Q: What does r2SCAN with HSE06's shift give for amorphous Zr90La10 oxide (remark: a learned potential made the glass)?
A: The calculated Tauc gap is 5.12 eV and the refractive index at a wavelength of 633 nm is 2.192.

Q: What does r2SCAN+rVV10 give for (La$_{2}$O$_{3}$)$_{0.471}$(SiO$_{2}$)$_{0.529}$ glass (remark: a learned potential made the glass)?
A: The mass density (ρ) is 5.161 g cm⁻³, the Young modulus is 76.7 GPa, the average cation CN is 6.00, the average bond length d$_{avg}$ is 2.300 Å and the energy of formation ΔE$_{f}$ is -3.53 eV atom⁻¹.

Q: What does DFT (r2SCAN) give for (Ta$_{2}$O$_{5}$)$_{0.62}$(Al$_{2}$O$_{3}$)$_{0.21}$(Nb$_{2}$O$_{5}$)$_{0.17}$ glass (remark: a learned potential made the glass)?
A: The static dielectric constant is 16.3.

Q: What does r2SCAN+rVV10 give for Si$_{47}$N$_{43}$O$_{10}$ glass (at.%, mass density 2.877 g cm⁻³) (remark: a learned potential made the glass)?
A: The Young modulus is 214 GPa, the average bond length d$_{avg}$ is 1.804 Å, the energy of formation ΔE$_{f}$ is -1.17 eV atom⁻¹ and the P is -1.9 GPa.

Task: estimate the r2SCAN with HSE06's shift result for Ge$_{33}$Te$_{16}$Se$_{51}$ glass (at.%) (remark: a learned potential made the glass).
Answer: refractive index at a wavelength of 1550 nm 2.883

Q: What does r2SCAN+rVV10 give for (HfO$_{2}$)$_{0.693}$(Sc$_{2}$O$_{3}$)$_{0.307}$ glass (remark: a learned potential made the glass)?
A: The mass density (ρ) is 7.028 g cm⁻³, the Young modulus is 149 GPa, the average cation CN is 6.16, the average bond length d$_{avg}$ is 2.106 Å and the energy of formation ΔE$_{f}$ is -3.77 eV atom⁻¹.

Q: What does r2SCAN with HSE06's shift give for Ga$_{17}$Ge$_{15}$Te$_{68}$ glass (at.%) (remark: a learned potential made the glass; this method failed a lab check: Tauc gap, between like materials)?
A: The calculated Tauc gap is 0.646 eV.

Q: What does r2SCAN with HSE06's shift give for (Nb$_{2}$O$_{5}$)$_{0.242}$(WO$_{3}$)$_{0.062}$(TeO$_{2}$)$_{0.696}$ glass (remark: a learned potential made the glass)?
A: The calculated Tauc gap is 3.61 eV and the refractive index at a wavelength of 633 nm is 2.166.

Task: estimate the DFT (r2SCAN) result for non-crystalline Fe$_{60}$Nb$_{16}$P$_{24}$ (at.%) (remark: a learned potential made the glass).
Answer: mass density (ρ) 7.218 g cm⁻³, mean coordination 11.8, average bond length d$_{avg}$ 2.622 Å and energy of formation ΔE$_{f}$ -0.222 eV atom⁻¹

Task: estimate the r2SCAN with HSE06's shift result for (SiO$_{2}$)$_{0.947}$(B$_{2}$O$_{3}$)$_{0.053}$ glass (remark: a learned potential made the glass).
Answer: calculated Tauc gap 8.30 eV and refractive index at a wavelength of 633 nm 1.453

Task: estimate the DFT (r2SCAN) result for amorphous La50Ni44P6 (remark: a learned potential made the glass).
Answer: mass density (ρ) 6.881 g cm⁻³, mean coordination 11.2, average bond length d$_{avg}$ 3.176 Å and energy of formation ΔE$_{f}$ -0.363 eV atom⁻¹

Q: What does DFT (r2SCAN) give for amorphous Al64Sr22Hf7Si7 oxide (remark: a learned potential made the glass)?
A: The static dielectric constant is 9.87.

Q: What does DFT (r2SCAN) give for amorphous Hf35Al30Ta22Zr13 oxide (remark: a learned potential made the glass)?
A: The static dielectric constant is 16.5.

Q: What does r2SCAN with HSE06's shift give for amorphous In75Zn25 oxide (remark: a learned potential made the glass)?
A: The refractive index at a wavelength of 633 nm is 2.168.

Task: estimate the DFT (r2SCAN) result for non-crystalline Co$_{74}$Y$_{18}$B$_{8}$ (at.%) (remark: a learned potential made the glass).
Answer: mass density (ρ) 7.270 g cm⁻³, mean coordination 11.7, average bond length d$_{avg}$ 2.653 Å and energy of formation ΔE$_{f}$ 0.0155 eV atom⁻¹

Task: estimate the DFT (r2SCAN) result for amorphous Fe77B14P9 (remark: a learned potential made the glass).
Answer: mass density (ρ) 7.153 g cm⁻³, mean coordination 12.0, average bond length d$_{avg}$ 2.489 Å and energy of formation ΔE$_{f}$ -0.0377 eV atom⁻¹

Task: estimate the r2SCAN+rVV10 result for Si$_{0.95}$Ca$_{0.05}$O$_{0.39}$N$_{1.04}$ glass (remark: a learned potential made the glass).
Answer: mass density (ρ) 2.906 g cm⁻³, Young modulus 195 GPa, average cation CN 4.15, average bond length d$_{avg}$ 1.785 Å and energy of formation ΔE$_{f}$ -1.53 eV atom⁻¹

Q: What does r2SCAN+rVV10 give for (SiO$_{2}$)$_{0.857}$(P$_{2}$O$_{5}$)$_{0.057}$(B$_{2}$O$_{3}$)$_{0.051}$(La$_{2}$O$_{3}$)$_{0.034}$ glass (remark: a learned potential made the glass)?
A: The mass density (ρ) is 2.488 g cm⁻³, the Young modulus is 55.1 GPa, the average cation CN is 4.03, the average bond length d$_{avg}$ is 1.664 Å and the energy of formation ΔE$_{f}$ is -2.91 eV atom⁻¹.

Q: What does r2SCAN with HSE06's shift give for amorphous Ge46S22Se19Te13 (remark: a learned potential made the glass; this method failed a lab check: Tauc gap, between like materials)?
A: The calculated Tauc gap is 0.880 eV.

Q: What does DFT (r2SCAN) give for (Nb$_{2}$O$_{5}$)$_{0.22}$(HfO$_{2}$)$_{0.415}$(ZrO$_{2}$)$_{0.366}$ glass (remark: a learned potential made the glass)?
A: The static dielectric constant is 20.6.

Q: What does DFT (r2SCAN) give for (SnO$_{2}$)$_{0.833}$(ZrO$_{2}$)$_{0.125}$(In$_{2}$O$_{3}$)$_{0.042}$ glass (remark: a learned potential made the glass)?
A: The static dielectric constant is 15.2.

Task: estimate the DFT (r2SCAN) result for amorphous Hf38La27Si22Ta13 oxide (remark: a learned potential made the glass).
Answer: static dielectric constant 16.3

Task: estimate the r2SCAN with HSE06's shift result for (ZnO)$_{0.837}$(Ga$_{2}$O$_{3}$)$_{0.163}$ glass (remark: a learned potential made the glass).
Answer: refractive index at a wavelength of 633 nm 1.981

Task: estimate the r2SCAN+rVV10 result for amorphous As10In8P7Se75 (remark: a learned potential made the glass).
Answer: mass density (ρ) 4.423 g cm⁻³, Young modulus 16.8 GPa, mean coordination 2.50, average bond length d$_{avg}$ 2.449 Å and energy of formation ΔE$_{f}$ -0.0899 eV atom⁻¹

Task: estimate the r2SCAN with HSE06's shift result for Zr$_{0.58}$Hf$_{0.42}$O$_{1.29}$N$_{0.48}$ glass (remark: a learned potential made the glass).
Answer: calculated Tauc gap 3.68 eV and refractive index at a wavelength of 633 nm 2.369

Q: What does DFT (r2SCAN) give for Si$_{0.42}$Al$_{0.23}$Mg$_{0.23}$Sr$_{0.12}$O$_{0.7}$N$_{0.55}$ glass (remark: a learned potential made the glass)?
A: The static dielectric constant is 9.33.

Task: estimate the r2SCAN with HSE06's shift result for (HfO$_{2}$)$_{0.67}$(MgO)$_{0.33}$ glass (remark: a learned potential made the glass).
Answer: calculated Tauc gap 5.49 eV and refractive index at a wavelength of 633 nm 1.991

Task: estimate the r2SCAN+rVV10 result for amorphous Ta92Hf8 oxide (remark: a learned potential made the glass).
Answer: mass density (ρ) 7.577 g cm⁻³, Young modulus 99.7 GPa, average cation CN 5.61, average bond length d$_{avg}$ 1.970 Å and energy of formation ΔE$_{f}$ -3.07 eV atom⁻¹

Q: What does DFT (r2SCAN) give for amorphous As22Se57S21 (remark: a learned potential made the glass)?
A: The static dielectric constant is 8.74.

Task: estimate the r2SCAN with HSE06's shift result for (SiO$_{2}$)$_{0.631}$(MgO)$_{0.225}$(P$_{2}$O$_{5}$)$_{0.07}$(GeO$_{2}$)$_{0.075}$ glass (remark: a learned potential made the glass).
Answer: calculated Tauc gap 5.88 eV and refractive index at a wavelength of 633 nm 1.536

Q: What does r2SCAN with HSE06's shift give for (SiO$_{2}$)$_{0.758}$(Al$_{2}$O$_{3}$)$_{0.186}$(P$_{2}$O$_{5}$)$_{0.056}$ glass (remark: a learned potential made the glass)?
A: The calculated Tauc gap is 6.84 eV and the refractive index at a wavelength of 633 nm is 1.513.

Q: What does DFT (r2SCAN) give for (Ta$_{2}$O$_{5}$)$_{0.51}$(Al$_{2}$O$_{3}$)$_{0.29}$(Nb$_{2}$O$_{5}$)$_{0.2}$ glass (remark: a learned potential made the glass)?
A: The static dielectric constant is 17.2.